First-principles data

- clean Co(0001) surface, surface Co atom (bonded to 9 Co, and to Cl and Mo of the adsorbate; 0.1 Å above the adsorbate-free surface's top heavy atom) beside the adsorbed product of the step MoCl4* → MoCl3* + Cl* (earlier: MoCl5 dissociates at its bond to Cl), 1.19 nm⁻² coverage: RPBE ΔSCF on r²SCAN+rVV10 geometries (remark: its lab check passed, but had no case like this; its calibration, in a metal, may not carry over; the product may have lower forms; about the mean of a spin-split line) core-level Co 2p3/2 binding energy (from the Fermi level, calibrated to one measured line) 778.10 eV